According to GGA-PBEsol, the (010) surface plane of PuCoC2 in #38 (11.2 Å thick) (remark: doubtful) has a density of states within about 0.2 eV of the Fermi level of 1.813 states/eV per atom, a spin polarisation near the Fermi level of 89.51 % and a largest spin moment on one atom of 4.561 μB.

According to r²SCAN, the (101) surface of Hf2PdH2 in I4/mmm (9.2 Å film) has a density of states within about 0.2 eV of the Fermi level of 0.594 states/eV per atom.

At the HSE level, the (010) surface plane of Ca2PtAu in #38 (3.9 Å thick) (remark: doubtful) shows a density of states within about 0.2 eV of the Fermi level of 0.482 states/eV per atom.

According to HSE, the (010) surface plane of W4Ni3 in #8 (5.3 Å thick) (remark: doubtful: the cells may differ in a second way, such as a distortion that only some of them made, so their differences needn't come from the stated change) has a density of states within about 0.2 eV of the Fermi level of 0.609 states/eV per atom.

According to r²SCAN, the (0001) surface plane of hexagonal close-packed Ba (3.6 Å thick) has a density of states within about 0.2 eV of the Fermi level of 4.610 states/eV per atom.

According to r2SCAN+SOC, the (110) surface plane of HfZrAg in #107 (11.3 Å thick) has a density of states within about 0.2 eV of the Fermi level of 1.077 states/eV per atom.

At the vdW-DF3-opt2 level, the (100) surface plane of LaSc2Rh9 in #12 (4.2 Å thick) shows a density of states within about 0.2 eV of the Fermi level of 1.407 states/eV per atom.

According to r²SCAN, the (11-20) surface plane of ordered YTe0.5Se0.5 in #194 (10.2 Å thick) has a density of states within about 0.2 eV of the Fermi level of 0.569 states/eV per atom.

At the rev-vdW-DF2 level, an atomically thin sheet of PdZrWSe6 in #8 (2-layer slab) shows a density of states within about 0.2 eV of the Fermi level of 0.269 states/eV per atom.

At the GGA-PBEsol level, the (10-10) surface plane of Sc3RhAl3Si2 in #189 (5.7 Å thick) shows a density of states within about 0.2 eV of the Fermi level of 0.540 states/eV per atom.

At the GGA-PBEsol level, AuBi in Fm-3m shows a density of states within about 0.2 eV of the Fermi level of 0.478 states/eV per atom and a mean Fermi velocity of 13.03 10⁵ m/s.

At the r²SCAN level, a (010) film of ScAsTe (about 8 Å thick (on the ordered crystal's own axes), with Sb for the outermost As) shows a density of states within about 0.2 eV of the Fermi level of 0.741 states/eV per atom.

At the r²SCAN level, the (110) surface of LuCrO4 in I41/amd (7.4 Å film) shows a density of states within about 0.2 eV of the Fermi level of 0.316 states/eV per atom, a spin polarisation near the Fermi level of 100 % and a largest spin moment on one atom of 1.531 μB.

According to MS1, the (110) surface plane of Ge2SnTe4 in #12 (7.7 Å thick) has a density of states within about 0.2 eV of the Fermi level of 0.291 states/eV per atom.

According to HSE, PdAuAl4 in #123 has a density of states within about 0.2 eV of the Fermi level of 0.299 states/eV per atom.

At the HSE level, the (100) surface plane of Ca2Pd2Ag in #71 (4.5 Å thick) (remark: doubtful) shows a density of states within about 0.2 eV of the Fermi level of 0.383 states/eV per atom.

According to r2SCAN+rVV10, the (001) surface plane of ZrNiGe in #62 (7.3 Å thick) has a density of states within about 0.2 eV of the Fermi level of 0.787 states/eV per atom.

According to GGA-PBEsol, the (10-11) surface plane of Ta6Co7 μ phase (12.3 Å thick) has a density of states within about 0.2 eV of the Fermi level of 1.275 states/eV per atom.

According to DFT-LDA, the (11-20) surface plane of Zr3C in #166 (8.1 Å thick) has a density of states within about 0.2 eV of the Fermi level of 1.165 states/eV per atom.

According to GGA-PBEsol, a (110) film of ScIrGa2 (about 8 Å thick (on the ordered crystal's own axes)) has a density of states within about 0.2 eV of the Fermi level of 0.599 states/eV per atom.

At the DFT-LDA level, a (10-10) surface slab of Zr6Ga2Al (film thickness ~13 Å, plane indexed on the ordered lattice, Zn replacing the outermost Ga atoms) shows a density of states within about 0.2 eV of the Fermi level of 1.468 states/eV per atom.

At the HSE12 level, the (110) surface plane of HfNi2Te3 in #12 (11.2 Å thick) shows a density of states within about 0.2 eV of the Fermi level of 0.194 states/eV per atom.

According to optB86b-vdW, B19 VPt has a density of states within about 0.2 eV of the Fermi level of 1.009 states/eV per atom and a mean Fermi velocity of 3.147 10⁵ m/s.

According to DFT-LDA, the (10-11) surface plane of V3Ru2Ga2 in #166 (10.7 Å thick) has a density of states within about 0.2 eV of the Fermi level of 0.811 states/eV per atom.

At the GGA-PBEsol level, the (001) surface plane of Mg4Co in #15 (3.9 Å thick) shows a density of states within about 0.2 eV of the Fermi level of 0.803 states/eV per atom, a spin polarisation near the Fermi level of -20.14 % and a largest spin moment on one atom of 1.061 μB.

At the SOGGA level, the (100) surface of Pd3Se2 in Cmcm (3.6 Å film) shows a density of states within about 0.2 eV of the Fermi level of 0.427 states/eV per atom.

At the GGA-PBEsol level, a (001) surface slab of Y2C (thickness of about 8 Å, with substitution of the outermost Y by Sc) shows a density of states within about 0.2 eV of the Fermi level of 0.803 states/eV per atom.

According to r²SCAN, the (110) surface of V5RuFe4 in P4/mmm (8.1 Å film) (remark: doubtful) has a density of states within about 0.2 eV of the Fermi level of 0.993 states/eV per atom, a spin polarisation near the Fermi level of -19.14 % and a largest spin moment on one atom of 2.686 μB.

According to r²SCAN, the (110) surface of SnAu in Pm-3m (7.4 Å film) has a density of states within about 0.2 eV of the Fermi level of 0.451 states/eV per atom.

At the r²SCAN level, the (110) surface of Ta4WMo5 in P4/mmm (4.5 Å film) shows a density of states within about 0.2 eV of the Fermi level of 1.238 states/eV per atom.

At the GGA-PBEsol level, La3Pt2NiZnSn2 in #38 shows a density of states within about 0.2 eV of the Fermi level of 0.618 states/eV per atom, a shear modulus (Hill average) of 38.97 GPa, a Young's modulus (Hill average) of 103.0 GPa, a Poisson's ratio (Hill average) of 0.322, a longitudinal speed of sound in a polycrystal of 3.874 km/s and a transverse speed of sound in a polycrystal of 1.987 km/s.

According to HSE, the (001) surface plane of LaCuGe2 in #63 (8.4 Å thick) has a density of states within about 0.2 eV of the Fermi level of 0.323 states/eV per atom.